Calculated properties

tetragonal NiBNBi (P4/nmm), nanosheet, 2 layers
functional: PBE+D3(BJ)
E_vac − E_F: 3.5 eV

InGaSSe (P3m1), sheet, 4 layers
functional: LDA
theoretical bandgap: 0.7 eV